r2SCAN predicts that trigonal Mg2ZrAu in P3 has a density of 6.93 g/cm3, a formation energy with respect to competing phases of 45 meV per atom, a crystal binding energy relative to isolated atoms of 3.50 eV atom⁻¹ and a density of states at the Fermi energy of 0.55 per eV per atom. r2SCAN predicts that hexagonal WMo3N6 in P6_322 has a net spin moment of 0.00 μB/atom.